Calculations on a surface F atom (bonded to H and Al; level with the adsorbate-free surface's top heavy atom) beside intact adsorbed HF on AlN(0001) with a 3:4 ratio of adsorbed F to top-layer Al (1.00 nm⁻² coverage) with r2SCAN+rVV10 (remark: the slab has an unscreened polarization field; partly dissociated, with a bond stretched by over 18%; a bond of the surface opens) yield a F–H bond length of 1.14 angstrom and a F–Al bond length of 1.78 angstrom.